Task: estimate the DFT (PBEsol) result for In₆P₄SbAs in C222.
Answer: longitudinal wave speed cL in a polycrystal 4.332 km/s, speed of sound (shear waves, polycrystal) 2.330 km/s and Debye temperature ΘD from the average sound velocity 257.4 K

In the lab, Ge (Fd-3m) shows a longitudinal speed of sound of 5.41 km/s, a transverse speed of sound of 3.18 km/s (298 K, quasi-isotropic) and a Debye temperature of 374 K (diamond, 300 K).
Task: estimate the PET-OMAD-S (machine-learned potential) result for α-Ge.
Answer: longitudinal wave speed cL in a polycrystal 4.683 km/s, speed of sound (shear waves, polycrystal) 2.734 km/s and Debye temperature ΘD from the average sound velocity 318.4 K

Q: What does MACE-MPA-0 (machine-learned potential) give for GeCSi₁₀ in Cm?
A: The longitudinal wave speed cL in a polycrystal is 7.030 km/s, the speed of sound (shear waves, polycrystal) is 4.082 km/s and the Debye temperature ΘD from the average sound velocity is 507.2 K.

Q: What does PET-MAD-S 1.6+D3(BJ) (machine-learned potential) give for cubic perovskite MgRbF3 in Pm-3m?
A: The longitudinal wave speed cL in a polycrystal is 5.909 km/s, the speed of sound (shear waves, polycrystal) is 3.530 km/s and the Debye temperature ΘD from the average sound velocity is 492.7 K.